Calculated properties

barium lanthanum bismuth oxide (Ba2LaBiO6) (C2/m, no. 12), point defect V_Ba, in the growth that favours it most / r2SCAN with HSE06 band edges / formation energy (EF = Eg/2): 2.38 eV